- rhombohedral YAsF6 [R3], spin-paired calculation: r2SCAN+rVV10 D_calc 3.78 g cm⁻³, cohesive energy (E_coh) 4.77 eV per atom
- Zr3Nb2Sn2Si [Cmcm]: r²SCAN D_calc 7.40 g cm⁻³, cohesive energy (E_coh) 5.56 eV per atom, Fermi-level density of states 0.741 per eV per atom
- trigonal Bi3AgRhTiCa [P3m1]: r²SCAN D_calc 8.77 g cm⁻³, formation energy with respect to competing phases 152 meV/atom, cohesive energy (E_coh) 3.52 eV per atom, Fermi-level density of states 0.14 per eV per atom
- Rh2Si3Bi [P-3m1]: r²SCAN D_calc 7.67 g cm⁻³, formation energy with respect to competing phases 162 meV/atom, cohesive energy (E_coh) 4.94 eV per atom, Fermi-level density of states 0.34 per eV per atom
- LuScMn2Si2 [P21/c]: r²SCAN D_calc 6.21 g cm⁻³, formation energy with respect to competing phases 4 meV/atom, cohesive energy (E_coh) 4.69 eV per atom, Fermi-level density of states 0.66 per eV per atom
- monoclinic Ti3Y2B2 [P2_1/c]: r²SCAN D_calc 4.54 g cm⁻³, formation energy with respect to competing phases 56 meV/atom, cohesive energy (E_coh) 5.41 eV per atom, Fermi-level density of states 0.56 per eV per atom
- triclinic CrBiBPTe6 [P1]: r2SCAN+rVV10 D_calc 6.08 g cm⁻³, formation energy with respect to competing phases 94 meV/atom, cohesive energy (E_coh) 3.30 eV per atom
- rhombohedral NiBi2S4 [R-3m]: r2SCAN+rVV10 D_calc 6.42 g cm⁻³, cohesive energy (E_coh) 3.56 eV per atom
- LaAlO3 [C2/m]: r²SCAN D_calc 3.78 g cm⁻³, cohesive energy (E_coh) 6.59 eV per atom; vs expt.: LaAlO3 (perovskite, R-3c): density = 6.532 g/cm³ (from unit-cell volume)
- Ti2MnFeRuCu [P4/mmm]: r²SCAN D_calc 7.46 g cm⁻³, formation energy with respect to competing phases 110 meV/atom, cohesive energy (E_coh) 4.86 eV per atom, Fermi-level density of states 0.56 per eV per atom
- monoclinic TaCN3 [Pm]: r2SCAN+rVV10 D_calc 6.20 g cm⁻³, formation energy with respect to competing phases 487 meV/atom, cohesive energy (E_coh) 6.31 eV per atom
- monoclinic FeNiYCaO6 [Pc]: r2SCAN+U D_calc 5.28 g cm⁻³
- MgInSiN3 [Cc]: r²SCAN D_calc 4.80 g cm⁻³, formation energy with respect to competing phases 26 meV/atom, cohesive energy (E_coh) 4.78 eV per atom
- tetragonal Al8Fe4Ho [I4/mmm]: r²SCAN D_calc 5.32 g cm⁻³, formation energy with respect to competing phases -28 meV/atom, Fermi-level density of states 0.47 per eV per atom
- Li4Mn8Fe3GaO16 [P-4m2]: r2SCAN+U D_calc 4.09 g cm⁻³, formation energy with respect to competing phases 24 meV/atom
- rhombohedral Th2PTe [R-3m]: r2SCAN+rVV10 D_calc 9.19 g cm⁻³, formation energy with respect to competing phases 12 meV/atom, cohesive energy (E_coh) 6.23 eV per atom, Fermi-level density of states 0.79 per eV per atom
- Rb2(NH2)Cl [Pbcm]: r2SCAN+rVV10 D_calc 3.15 g cm⁻³, formation energy with respect to competing phases -1 meV/atom, cohesive energy (E_coh) 3.13 eV per atom
- LaMg2GaO5 [P-1]: r²SCAN D_calc 5.27 g cm⁻³, formation energy with respect to competing phases 59 meV/atom, cohesive energy (E_coh) 5.62 eV per atom
- triclinic NbTa2O8 [P-1]: r²SCAN D_calc 6.62 g cm⁻³, formation energy with respect to competing phases 44 meV/atom
- hexagonal Al3TmC3 [P6_3/mmc]: r²SCAN D_calc 5.55 g cm⁻³, formation energy with respect to competing phases -119 meV/atom
- orthorhombic Al2Ru3MnZr6O2 [Imm2]: r²SCAN D_calc 7.49 g cm⁻³, formation energy with respect to competing phases 16 meV/atom, cohesive energy (E_coh) 6.21 eV per atom, Fermi-level density of states 0.62 per eV per atom
- rhombohedral CrNbC2 [R-3m]: GGA-PBEsol D_calc 7.22 g cm⁻³, formation energy with respect to competing phases 193 meV/atom, Fermi-level density of states 0.23 per eV per atom
- orthorhombic Co2Fe2B [Pmmn]: r²SCAN D_calc 7.97 g cm⁻³, formation energy with respect to competing phases 24 meV/atom, cohesive energy (E_coh) 5.21 eV per atom, Fermi-level density of states 0.36 per eV per atom
- cubic SiO2 [I-43m]: r²SCAN D_calc 1.78 g cm⁻³, formation energy with respect to competing phases 16 meV/atom, cohesive energy (E_coh) 6.43 eV per atom; vs expt.: SiO2 (amorphous, silica glass): density = 2.21 g/cm³; SiO2 (quartz, P3121): cohesive energy = 434 kcal/mol
- Ru7Si8 [P1]: r²SCAN D_calc 7.69 g cm⁻³, formation energy with respect to competing phases 66 meV/atom, cohesive energy (E_coh) 6.00 eV per atom, Fermi-level density of states 0.58 per eV per atom
- orthorhombic Mo2SnBa2N4 [Immm]: r²SCAN D_calc 4.73 g cm⁻³, formation energy with respect to competing phases 271 meV/atom, cohesive energy (E_coh) 4.75 eV per atom, Fermi-level density of states 0.19 per eV per atom
- tetragonal Pt3NiMn4 [I4/mmm]: r²SCAN D_calc 12.72 g cm⁻³, formation energy with respect to competing phases 12 meV/atom, cohesive energy (E_coh) 4.96 eV per atom, Fermi-level density of states 0.09 per eV per atom
- trigonal AuMgYO3 [P3]: r²SCAN D_calc 6.93 g cm⁻³, formation energy with respect to competing phases 118 meV/atom, cohesive energy (E_coh) 5.50 eV per atom
- Ag4P3 [R32]: r2SCAN+rVV10 D_calc 7.11 g cm⁻³, formation energy with respect to competing phases 178 meV/atom, cohesive energy (E_coh) 3.18 eV per atom, Fermi-level density of states 0.27 per eV per atom
- monoclinic Ge2Bi5 [P2_1/m]: r2SCAN+rVV10 D_calc 8.69 g cm⁻³, formation energy with respect to competing phases 39 meV/atom, cohesive energy (E_coh) 2.94 eV per atom, Fermi-level density of states 0.08 per eV per atom
- orthorhombic Te2SO7 [Pmn2_1], spin-paired calculation: r2SCAN+rVV10 D_calc 4.65 g cm⁻³, cohesive energy (E_coh) 4.07 eV per atom; vs expt.: Te2SO7 (Pmn21): density = 4.61 g/cm³ (calculated from X-ray cell)
- tetragonal Pb2HgLi [P4/mmm]: r²SCAN D_calc 10.41 g cm⁻³, formation energy with respect to competing phases 44 meV/atom, cohesive energy (E_coh) 2.06 eV per atom, Fermi-level density of states 0.39 per eV per atom